Computed values

clean Cu(111) compared with amorphous HfO2 with an OH density of 6.7 nm⁻², initial uptake of MoO2Cl2 after the inhibitor 3-hexyne (100 Pa; a layer with a one-molecule gap in each cell wherever it stays), precursor partial pressure 10 Pa / transition-state theory on r2SCAN+rVV10 (no better than guessing on published processes) (remark: this method missed its lab check on sticking probabilities; first steps on ideal surfaces, not a film's selectivity; one patch of a glass that a learned potential made; the limits are for a further step that takes 1 s or no time; this approach missed its lab check on selectivity; uptake on Cu(111) is rough) / lower limit of log10 of the uptake rate on Cu(111) over that on HfO2 (400 °C) -1.4 / lower limit of log10 of the uptake rate on Cu(111) over that on HfO2 (550 °C) -4.1 / upper limit of log10 of the uptake rate on Cu(111) over that on HfO2 (400 °C) 0.0 / upper limit of log10 of the uptake rate on Cu(111) over that on HfO2 (550 °C) 0.0